First-principles data

[DD-RSH-CAM] cubic Ga₃AlP₄ (gallium aluminum phosphide) [P-43m], Ga-site Fe, alloy with ordered site occupancies: distance from the Fe atom to its nearest neighbour, P (charge 0) = 2.38 Å, displacement of the Fe atom from the lattice site (charge 0) = 0.00 Å, distance from the Fe atom to its nearest neighbour, P (charge -1) = 2.41 Å, displacement of the Fe atom from the lattice site (charge -1) = 0.00 Å